We ran HSE06 on Sn on Al's site in wurtzite AlN (space group P63mc) (charge +1) and found that its smallest eigenvalue of the on-site force-constant matrix of Sn is 25.8 eV/Å², its on-site force constant of Sn along the intermediate principal axis is 29.3 eV/Å² and its on-site force constant of Sn along the stiffest direction is 29.3 eV/Å².
We ran r2SCAN on the point defect Sn_{Zn} in zinc indium gallium oxide (ZnInGaO4) (space group R3m) (modeled as ordered, charge state q = +2) and found that its smallest eigenvalue of the on-site force-constant matrix of Sn is 26.6 eV/Å², its on-site force constant of Sn along the intermediate principal axis is 29.0 eV/Å² and its on-site force constant of Sn along the stiffest direction is 29.0 eV/Å².
When the point defect Sn_{Zn} in zinc oxide (ZnO) (charge state +2) is calculated with HSE06, the smallest eigenvalue of the on-site force-constant matrix of Sn is 25.8 eV/Å², the on-site force constant of Sn along the intermediate principal axis is 30.1 eV/Å² and the on-site force constant of Sn along the stiffest direction is 30.1 eV/Å².
We ran HSE06 on the point defect Sn_{In} in indium phosphide (InP) (charge state +1) and found that its Sn self-force constant (same in all directions) is 11.3 eV/Å².
We ran PBEsol on the point defect Sn_{As} in indium arsenide (InAs) (charge state -1) (remark: the host's gap nearly or wholly closes in this functional) and found that its Sn self-force constant (same in all directions) is 9.7 eV/Å².
We ran HSE06 on Sn on Si's site in diamond cubic Si (space group Fd-3m) (neutral) and found that its Sn self-force constant (same in all directions) is 13.1 eV/Å².